Computed values

orthorhombic Mn2F5 (space group No. 65) | r2SCAN+U | mass density 3.31 g cm⁻³ | decomposition energy ΔE_d (compound minus competing phases) 17 meV per atom | DOS at E_F 0.12 per eV per atom; vs experimental value: Mn2F5 (phase not stated): density 3.93 g/cm³ (powder, X-ray density from the cell, X-ray diffraction)
Na5Fe3O8 (space group P43212) | r2SCAN+U | mass density 3.96 g cm⁻³
ScTaOs2 (space group Fm-3m) | GGA-PBE | mass density 15.47 g cm⁻³ | E_coh 7.79 eV per atom | DOS at E_F 0.11 per eV per atom
monoclinic Cr2FeSe4 (space group No. 12) | r²SCAN | mass density 5.81 g cm⁻³ | decomposition energy ΔE_d (compound minus competing phases) 23 meV per atom | E_coh 3.80 eV per atom; vs experimental value: density 5.71 g/cm³ (monoclinic, NiAs-related, X-ray)
monoclinic Sn2Hf5S12 (space group No. 12) | GGA-PBE | mass density 4.31 g cm⁻³ | decomposition energy ΔE_d (compound minus competing phases) 16 meV per atom | E_coh 5.28 eV per atom
LiCrSe2 (space group P63/mmc) | r²SCAN | mass density 4.69 g cm⁻³ | E_coh 3.59 eV per atom
double perovskite ScLiK2F6 | r2SCAN+rVV10 | mass density 3.10 g cm⁻³ | decomposition energy ΔE_d (compound minus competing phases) -24 meV per atom | E_coh 4.95 eV per atom
rhombohedral AuK5Sb2 (space group No. 166) | r²SCAN | mass density 3.60 g cm⁻³ | decomposition energy ΔE_d (compound minus competing phases) -17 meV per atom | E_coh 2.20 eV per atom
rhombohedral BiMnBaH (space group No. 166) | r2SCAN+rVV10 | mass density 6.02 g cm⁻³ | decomposition energy ΔE_d (compound minus competing phases) 114 meV per atom | E_coh 3.15 eV per atom
orthorhombic TaLaO4 (space group No. 36) | r²SCAN | mass density 7.76 g cm⁻³ | decomposition energy ΔE_d (compound minus competing phases) -49 meV per atom | E_coh 7.39 eV per atom
monoclinic MnNiSiO5 (space group No. 15) | r2SCAN+U | mass density 4.38 g cm⁻³
Fe2O3 (space group C2) | GGA-PBE | mass density 4.88 g cm⁻³ | decomposition energy ΔE_d (compound minus competing phases) 31 meV per atom | E_coh 5.09 eV per atom | DOS at E_F 0.20 per eV per atom; vs experimental value: Fe2O3 (R-3c): cohesive energy 5.04 eV per atom (heats of formation); Fe2O3 (hematite, R-3c): density 5.26 g/cm³ (specific gravity)
1T-PtS2 | r2SCAN+D4 | mass density 7.58 g cm⁻³ | decomposition energy ΔE_d (compound minus competing phases) -87 meV per atom; vs experimental value: density 7.66 g/cm³ (hexagonal, powder)
diamond-cubic Ge (space group Fd-3m) | GGA-PBE | mass density 5.05 g cm⁻³ | decomposition energy ΔE_d (compound minus competing phases) 0 meV per atom | E_coh 3.73 eV per atom | DOS at E_F 0.02 per eV per atom; vs experimental value: density 5.323 g/cm³ (diamond cubic, 293 K), cohesive energy 3.9 eV per atom (sublimation energy)
Au3Ga (space group P63/mmc) | r²SCAN | mass density 15.91 g cm⁻³ | decomposition energy ΔE_d (compound minus competing phases) 81 meV per atom | E_coh 3.31 eV per atom | DOS at E_F 0.34 per eV per atom
α-AlLiGeO4 | r²SCAN | mass density 3.38 g cm⁻³ | decomposition energy ΔE_d (compound minus competing phases) -18 meV per atom | E_coh 5.43 eV per atom